Computed values

Na6CuF8 (space group I4/mmm, #139) by r²SCAN+U → V_zz at the Cu nucleus 29.9 ×10²¹ V/m², asymmetry parameter of the electric field gradient at Cu 0.00, modulus of the copper nuclear quadrupole coupling e²Qq/h 159 MHz, maximum copper nuclear quadrupole resonance (NQR) frequency 79.5 MHz
ScZr3 (space group Imm2) by DFT-r2SCAN → V_zz at the Sc nucleus 1.77 ×10²¹ V/m², asymmetry parameter of the electric field gradient at Sc 0.79, modulus of the scandium nuclear quadrupole coupling e²Qq/h 9.40 MHz, maximum scandium nuclear quadrupole resonance (NQR) frequency 1.88 MHz
La5Ru2Pd (space group I4/mcm, #140) by DFT-r2SCAN → V_zz at the Ru nucleus -4.49 ×10²¹ V/m², asymmetry parameter of the electric field gradient at Ru 0.36, modulus of the ruthenium nuclear quadrupole coupling e²Qq/h 49.9 MHz, maximum ruthenium nuclear quadrupole resonance (NQR) frequency 14.6 MHz, V_zz at the Pd nucleus -3.81 ×10²¹ V/m², asymmetry parameter of the electric field gradient at Pd 0.00
Ba3Pd2Bi4 (space group C2/m, #12) by r²SCAN+rVV10 → V_zz at the Pd nucleus -7.70 ×10²¹ V/m², asymmetry parameter of the electric field gradient at Pd 0.48, modulus of the palladium nuclear quadrupole coupling e²Qq/h 123 MHz, maximum palladium nuclear quadrupole resonance (NQR) frequency 35.4 MHz
Co3VSe2S2 (space group Cmm2, #35) by DFT-r2SCAN → V_zz at the S nucleus -3.83 ×10²¹ V/m², asymmetry parameter of the electric field gradient at S 0.41, modulus of the sulfur nuclear quadrupole coupling e²Qq/h 6.43 MHz, maximum sulfur nuclear quadrupole resonance (NQR) frequency 3.30 MHz
CuAs7PS7Cl (space group P21/c, #14) by r²SCAN+rVV10 → V_zz at the Cu nucleus -0.64 ×10²¹ V/m², asymmetry parameter of the electric field gradient at Cu 0.57, modulus of the copper nuclear quadrupole coupling e²Qq/h 3.38 MHz, maximum copper nuclear quadrupole resonance (NQR) frequency 1.78 MHz, V_zz at the P nucleus -10.8 ×10²¹ V/m², asymmetry parameter of the electric field gradient at P 0.02
MgCdCr4O8 (space group F-43m, #216) by r²SCAN+U → V_zz at the Mg nucleus 0.168 ×10²¹ V/m², asymmetry parameter of the electric field gradient at Mg 0.00, modulus of the magnesium nuclear quadrupole coupling e²Qq/h 0.807 MHz, maximum magnesium nuclear quadrupole resonance (NQR) frequency 0.242 MHz, V_zz at the Cd nucleus 0.50 ×10²¹ V/m², asymmetry parameter of the electric field gradient at Cd 0.00
Mg4IrAg2 (space group R-3m, #166) by DFT-r2SCAN → V_zz at the Ag nucleus -1.95 ×10²¹ V/m², asymmetry parameter of the electric field gradient at Ag 0.00
C12H18FeO6Sn (space group P-1, #2) by r²SCAN+rVV10 → V_zz at the Fe nucleus 14.8 ×10²¹ V/m², asymmetry parameter of the electric field gradient at Fe 0.16, V_zz at the Sn nucleus -30.4 ×10²¹ V/m², asymmetry parameter of the electric field gradient at Sn 0.63
HfIn3 (space group I4/mmm, #139) by DFT-r2SCAN → V_zz at the Hf nucleus -5.70 ×10²¹ V/m², asymmetry parameter of the electric field gradient at Hf 0.00, modulus of the hafnium nuclear quadrupole coupling e²Qq/h 464 MHz, maximum hafnium nuclear quadrupole resonance (NQR) frequency 99.5 MHz
Nb2V3Mo6 (space group C2/m, #12) by DFT-r2SCAN → V_zz at the Nb nucleus 2.06 ×10²¹ V/m², asymmetry parameter of the electric field gradient at Nb 0.17, modulus of the niobium nuclear quadrupole coupling e²Qq/h 15.9 MHz, maximum niobium nuclear quadrupole resonance (NQR) frequency 2.64 MHz
MgNb2Ni9 (space group P4/mmm, #123) by DFT-r2SCAN → V_zz at the Mg nucleus 0.01 ×10²¹ V/m², V_zz at the Nb nucleus 0.99 ×10²¹ V/m², asymmetry parameter of the electric field gradient at Nb 0.00, modulus of the niobium nuclear quadrupole coupling e²Qq/h 7.70 MHz, maximum niobium nuclear quadrupole resonance (NQR) frequency 1.28 MHz
HfGeBr6 (space group C2/m) by r²SCAN+rVV10 → V_zz at the Hf nucleus 3.96 ×10²¹ V/m², asymmetry parameter of the electric field gradient at Hf 0.66, modulus of the hafnium nuclear quadrupole coupling e²Qq/h 322 MHz, maximum hafnium nuclear quadrupole resonance (NQR) frequency 65.9 MHz, V_zz at the Ge nucleus 5.50 ×10²¹ V/m², asymmetry parameter of the electric field gradient at Ge 0.00
Ba3PTe (space group P21/m, #11) by r²SCAN+rVV10 → V_zz at the P nucleus -0.25 ×10²¹ V/m², asymmetry parameter of the electric field gradient at P 0.36, V_zz at the Te nucleus 4.55 ×10²¹ V/m², asymmetry parameter of the electric field gradient at Te 0.72
AgTaS3 (space group P21/m) by r²SCAN+rVV10 → V_zz at the Ag nucleus 13.3 ×10²¹ V/m², asymmetry parameter of the electric field gradient at Ag 0.99, V_zz at the Ta nucleus 20.5 ×10²¹ V/m², asymmetry parameter of the electric field gradient at Ta 0.89, modulus of the tantalum nuclear quadrupole coupling e²Qq/h 1572 MHz, maximum tantalum nuclear quadrupole resonance (NQR) frequency 308 MHz
SrCo3Ge2 (space group P63/mmc, #194) by DFT-r2SCAN → V_zz at the Sr nucleus -2.45 ×10²¹ V/m², asymmetry parameter of the electric field gradient at Sr 0.00, modulus of the strontium nuclear quadrupole coupling e²Qq/h 18.1 MHz, maximum strontium nuclear quadrupole resonance (NQR) frequency 3.01 MHz, V_zz at the Ge nucleus -2.53 ×10²¹ V/m², asymmetry parameter of the electric field gradient at Ge 0.00
Zr6GaSn2 (space group P-62m, #189) by DFT-r2SCAN → V_zz at the Ga nucleus -4.64 ×10²¹ V/m², asymmetry parameter of the electric field gradient at Ga 0.00, modulus of the gallium nuclear quadrupole coupling e²Qq/h 19.2 MHz, maximum gallium nuclear quadrupole resonance (NQR) frequency 9.60 MHz, V_zz at the Sn nucleus 11.2 ×10²¹ V/m², asymmetry parameter of the electric field gradient at Sn 0.00
Pu2Tc2Ge2C (space group C2/m, #12) by DFT-r2SCAN → V_zz at the Tc nucleus -4.00 ×10²¹ V/m², asymmetry parameter of the electric field gradient at Tc 0.36, modulus of the technetium nuclear quadrupole coupling e²Qq/h 12.5 MHz, maximum technetium nuclear quadrupole resonance (NQR) frequency 2.06 MHz, V_zz at the Ge nucleus 9.47 ×10²¹ V/m², asymmetry parameter of the electric field gradient at Ge 0.12
Mg3Ag6Al2 (space group P-1) by DFT-r2SCAN → V_zz at the Al nucleus 1.78 ×10²¹ V/m², asymmetry parameter of the electric field gradient at Al 0.90, modulus of the aluminum nuclear quadrupole coupling e²Qq/h 6.31 MHz, maximum aluminum nuclear quadrupole resonance (NQR) frequency 1.70 MHz
Ni(SCN)2 (nickel(II) thiocyanate) (space group C2/m, #12) by r²SCAN+rVV10 → V_zz at the N nucleus -3.34 ×10²¹ V/m², asymmetry parameter of the electric field gradient at N 0.15, modulus of the nitrogen nuclear quadrupole coupling e²Qq/h 1.65 MHz, maximum nitrogen nuclear quadrupole resonance (NQR) frequency 1.30 MHz, V_zz at the S nucleus 20.5 ×10²¹ V/m², asymmetry parameter of the electric field gradient at S 0.12
SrSnCl4 (space group I-4m2, #119) by r²SCAN+rVV10 → V_zz at the Sr nucleus 0.35 ×10²¹ V/m², asymmetry parameter of the electric field gradient at Sr 0.00, modulus of the strontium nuclear quadrupole coupling e²Qq/h 2.60 MHz, maximum strontium nuclear quadrupole resonance (NQR) frequency 0.433 MHz, V_zz at the Sn nucleus -0.93 ×10²¹ V/m², asymmetry parameter of the electric field gradient at Sn 0.00
Sc12Co6Pt (space group Im-3) by DFT-r2SCAN → V_zz at the Sc nucleus 2.00 ×10²¹ V/m², asymmetry parameter of the electric field gradient at Sc 0.66, modulus of the scandium nuclear quadrupole coupling e²Qq/h 10.6 MHz, maximum scandium nuclear quadrupole resonance (NQR) frequency 2.17 MHz, V_zz at the Co nucleus 4.39 ×10²¹ V/m², asymmetry parameter of the electric field gradient at Co 0.54
BaRh4P2 (space group P42/mnm, #136) by DFT-r2SCAN → V_zz at the P nucleus -1.86 ×10²¹ V/m², asymmetry parameter of the electric field gradient at P 0.88
Zr3N2 (space group R-3c, #167) by DFT-r2SCAN → V_zz at the Zr nucleus 7.32 ×10²¹ V/m², asymmetry parameter of the electric field gradient at Zr 0.45, modulus of the zirconium nuclear quadrupole coupling e²Qq/h 31.2 MHz, maximum zirconium nuclear quadrupole resonance (NQR) frequency 9.01 MHz, V_zz at the N nucleus -0.61 ×10²¹ V/m², asymmetry parameter of the electric field gradient at N 0.00
C6H20N4Si (space group P-1) by r²SCAN+rVV10 → V_zz at the Si nucleus -2.27 ×10²¹ V/m², asymmetry parameter of the electric field gradient at Si 0.29
CaYCuAs2 (space group P63mc, #186) by DFT-r2SCAN → V_zz at the Cu nucleus 6.71 ×10²¹ V/m², asymmetry parameter of the electric field gradient at Cu 0.00, modulus of the copper nuclear quadrupole coupling e²Qq/h 35.7 MHz, maximum copper nuclear quadrupole resonance (NQR) frequency 17.8 MHz
Tl2MnSnF6 (space group R-3, #148) by r²SCAN+U → V_zz at the Tl nucleus 0.45 ×10²¹ V/m², asymmetry parameter of the electric field gradient at Tl 0.02, V_zz at the Mn nucleus -0.52 ×10²¹ V/m², asymmetry parameter of the electric field gradient at Mn 0.00, modulus of the manganese nuclear quadrupole coupling e²Qq/h 4.19 MHz, maximum manganese nuclear quadrupole resonance (NQR) frequency 1.26 MHz
Y2Pd2Pb (space group P4/mbm) by DFT-r2SCAN → V_zz at the Y nucleus 5.80 ×10²¹ V/m², asymmetry parameter of the electric field gradient at Y 0.53, V_zz at the Pd nucleus 11.5 ×10²¹ V/m², asymmetry parameter of the electric field gradient at Pd 0.25, modulus of the palladium nuclear quadrupole coupling e²Qq/h 183 MHz, maximum palladium nuclear quadrupole resonance (NQR) frequency 54.3 MHz
C18H18O (space group P21, #4) by r²SCAN+rVV10 → V_zz at the O nucleus -18.1 ×10²¹ V/m², asymmetry parameter of the electric field gradient at O 0.29, modulus of the oxygen nuclear quadrupole coupling e²Qq/h 11.2 MHz, maximum oxygen nuclear quadrupole resonance (NQR) frequency 3.31 MHz
In3Bi2 (space group C2/c) by r²SCAN+rVV10 → V_zz at the Bi nucleus -20.4 ×10²¹ V/m², asymmetry parameter of the electric field gradient at Bi 0.54, modulus of the bismuth nuclear quadrupole coupling e²Qq/h 208 MHz, maximum bismuth nuclear quadrupole resonance (NQR) frequency 33.9 MHz
Ta4NbMn5 (space group P4/mmm) by DFT-r2SCAN → V_zz at the Nb nucleus -0.28 ×10²¹ V/m², asymmetry parameter of the electric field gradient at Nb 0.00, modulus of the niobium nuclear quadrupole coupling e²Qq/h 2.18 MHz, maximum niobium nuclear quadrupole resonance (NQR) frequency 0.363 MHz
TaPdCu (space group P-6m2, #187) by DFT-r2SCAN → V_zz at the Ta nucleus 2.51 ×10²¹ V/m², asymmetry parameter of the electric field gradient at Ta 0.00, modulus of the tantalum nuclear quadrupole coupling e²Qq/h 192 MHz, maximum tantalum nuclear quadrupole resonance (NQR) frequency 41.2 MHz, V_zz at the Pd nucleus 2.17 ×10²¹ V/m², asymmetry parameter of the electric field gradient at Pd 0.00